Computed values

1. LaO$_8$Si$_2$Ta (space group I-4): DFT (r2SCAN) calculated band-gap energy 3.55 eV
2. BeCl$_3$Rb (space group Cmc2$_1$): DFT (r2SCAN) ε(0) 5.3
3. MnP-type PdGe (space group Pnma): rev-vdW-DF2 (remark: doubtful: it includes the strain energy of another functional's geometry) E$_f$ -0.44 eV/atom
4. Cu$_2$MgTa (space group P4/mmm): DFT (PBEsol) elastic Debye temperature θ$_D$ 313.7 K